Simulation summary

Calculations on Ta (110) (Im$\bar{3}$m, #229) (18.5 Å film) with GGA-PBEsol yield a work function of 4.84 eV. When the (110) surface of Ta (Im-3m) is measured, the work function is 4.8 eV (bcc, single crystal, (110) face, thermionic emission). Calculations on Mg$_{3}$O$_{2}$Se (11$\bar{2}$0) (P$\bar{3}$m1, #164) (8.3 Å film) with GGA-PBE yield a work function of 4.10 eV.